Calculated properties

1. trigonal YCuSe2 (space group P3m1): r2SCAN meta-GGA volume per atom 23.1 Å3/atom